At the PBEsol level, LiSr2AgAs2 (P-6m2) shows an atomic volume of 23.6 Å³/atom. According to HSE06, Ti4Zr (I4/m) has a bulk modulus B of 110 GPa. According to revM06, AlGaBAs3 (Imm2, no. 44) has a computed band gap of 2.80 eV. At the SevenNet-0 (machine-learned potential) level, sodium yttrium bismuth oxide (NaYBi2O6) (R3, no. 146) shows a heat of formation of -1.78 eV atom⁻¹. At the MS0 level, Y3CuSi2Al3 (P-62m, no. 189) shows a mean density of states in a window of roughly ±0.2 eV centred on EF of 0.446 states/eV per atom. According to rVV10, NiSe6Br2 (P-1) (remark: doubtful) has an electron band mass of 0.99 m₀. According to r2SCAN, tin indium oxide (Sn3InO) (Pm-3m, no. 221) (-2% (001) biaxial strain) (remark: doubtful) has a ΔE vs. the undeformed cell of 6.822 meV/atom. At the optB88-vdW level, TiV2Mn3 (P4/mmm) (on the lattice of TiNb2Mn3) (remark: doubtful) shows a magnetic moment per atom of 0.12 μB/atom. According to r2SCAN, YCaSeS (R3m, no. 160) (strained +1.2% in shear between [0001] and [1-100]) has a lowest optical-branch frequency at the BZ center (negative for an imaginary mode) of 152.2 cm-1. According to GW (G0W0 from HSE06), potassium barium arsenide (KBaAs) (P6_3/mmc, no. 194) has a computed band gap of 1.45 eV. At the r2SCAN+D3(BJ)-ATM level, pyroxene-type GaBiO3 (remark: without LO-TO splitting) shows a highest optical phonon frequency at Γ of 743 cm-1. According to PBEsol, wurtzite gallium phosphide (P6_3mc, no. 186) (remark: doubtful) has a static dielectric constant ε0 of 12.3. As measured, GaP (cubic, F-43m) has a static permittivity of 11.1. At the LDA level, calcium iridium silicide (Ca2Ir3Si) (R-3m, no. 166) shows a heat of formation of -0.64 eV atom⁻¹. According to PET-OMat-S+D3(BJ) (machine-learned potential), yttrium tungsten nitride (YWN3) (R3c, no. 161) (ε_[11-20] = -3%, uniaxial) has an atomic volume of 12.1 Å³/atom. At the SOGGA level, the V-Ga compound V5Ga (Cmmm, no. 65) (using the V5Si cell parameters) shows a mean density of states in a window of roughly ±0.2 eV centred on EF of 1.011 states/eV per atom. According to TPSS, the Fe-Co-Zn compound Fe2CoZn (P4mm, no. 99) has a computed band gap of 0.00 eV.